Calculated properties

| compound | case | method | remark | result |
|---|---|---|---|---|
| elementary step Ti(CH3)2Cl2* + * → Ti(CH3)Cl2* + CH3* on Al-terminated Al3Ti(110) | - | RPBE//rev-vdW-DF2 | the saddle has no imaginary mode on a rigid slab | activation barrier from the adsorbed reactant 0.46 eV |
| CH3CHCHC(a) → CH2CHCHC(a) + H(a) on the Ru(0001) facet | - | r2SCAN+rVV10//rev-vdW-DF2 | the same calculation in rev-vdW-DF2 missed its lab check | activation barrier from the adsorbed reactant 0.37 eV |
| elementary step CH3CH(CH3)NC(CH2)NCH(CH3)CH3* + * → CH3CH(CH3)NCCH2* + CH3CH(CH3)N* on Si-terminated CoSi2(111) | - | optB88-vdW//rev-vdW-DF2 | the same calculation in rev-vdW-DF2 missed its lab check | activation barrier from the adsorbed reactant 0.95 eV |
| reaction cyclo[C(CH3)CH2CHCHCHCH]* → PhMe* + H* on Mo(110) | - | rev-vdW-DF2 | this method missed its lab check | activation barrier from the adsorbed reactant 0.08 eV |
| dissociation of adsorbed AlCl2I into adsorbed AlCl2 and I on the Al/Sc-terminated Al3Sc(111) surface | - | r2SCAN+rVV10//rev-vdW-DF2 | the same calculation in rev-vdW-DF2 missed its lab check | activation barrier from the adsorbed reactant 0.11 eV; energy of the transition state relative to the gas-phase reactant -2.13 eV |
| Al(CH3)Cl(a) → Al(CH3)(a) + Cl(a) on the Rh(111) facet | - | r2SCAN+rVV10//rev-vdW-DF2 | the same calculation in rev-vdW-DF2 missed its lab check; the saddle is mainly another motion than the bond's breaking; the slab's lower magnetic state isn't used | activation barrier from the adsorbed reactant 0.11 eV |
| CH3C(CH)O(a) → CH3C(C)O(a) + H(a) on the Cu(111) facet | - | optB88-vdW//rev-vdW-DF2 | the same calculation in rev-vdW-DF2 missed its lab check | activation barrier from the adsorbed reactant 1.50 eV |
| reaction cod* → cyclo[CCH2CH2CHCHCH2CH2CH]* + H* on Si-terminated IrSi(011) (axes b < a < c) | cod: 1,5-cyclooctadiene | rev-vdW-DF2 | this method missed its lab check | activation barrier from the adsorbed reactant 0.99 eV; energy of the transition state relative to the gas-phase reactant -0.88 eV |
| reaction AlH3(N(CH3)3)* → AlH2(N(CH3)3)* + H* on Al/Ni-terminated NiAl(110) precovered with 1.2 acac per nm² | 1.64 nm² cell, acac: acetylacetonate | rev-vdW-DF2 | this method missed its lab check on clean surfaces' barriers | activation barrier from the adsorbed reactant 0.08 eV; energy of the transition state relative to the gas-phase reactant -1.82 eV |
| decomposition of adsorbed RhH(PF3)3 to adsorbed RhH(PF3)2 and adsorbed PF3 on Al/Rh-terminated RhAl(110) | - | rev-vdW-DF2 | this method missed its lab check | activation barrier from the adsorbed reactant 0.77 eV |
| dissociation of adsorbed Cp into adsorbed cyclo[CCHCHCHCH] and an adsorbed H atom on the Si-terminated TaSi2(10-12) surface | - | RPBE//rev-vdW-DF2 | - | activation barrier from the adsorbed reactant 0.86 eV |
| dissociation of adsorbed Cp into adsorbed cyclo[CCHCHCHCH] and an adsorbed H atom on the Si-terminated Mo3Si(110) surface | - | r2SCAN+rVV10//rev-vdW-DF2 | the same calculation in rev-vdW-DF2 missed its lab check | activation barrier from the adsorbed reactant 1.03 eV |
| the reaction TaNI2* → TaI2* + N* on N-terminated ε-TaN(10-11) | - | rev-vdW-DF2 | this method missed its lab check | activation barrier from the adsorbed reactant 1.42 eV |
| CH3N(CH3)CH2CH(CH2)O* → CH3N(CH3)CH2CHCH2* + O* on the Al-terminated θ-CuAl2(001) surface | - | RPBE//rev-vdW-DF2 | the surface itself rearranges | activation barrier from the adsorbed reactant 0.39 eV |
| CH2NH(a) → CH2N(a) + H(a) on the Ir(111) facet | - | RPBE//rev-vdW-DF2 | - | activation barrier from the adsorbed reactant 1.31 eV; energy of the transition state relative to the gas-phase reactant 0.31 eV |
| CH3Br* → CH3* + Br* on C49 TiSi2(021) (Si-terminated, a < c < b setting) | - | r2SCAN+rVV10//rev-vdW-DF2 | the same calculation in rev-vdW-DF2 missed its lab check | activation barrier from the adsorbed reactant 0.65 eV; energy of the transition state relative to the gas-phase reactant 0.27 eV |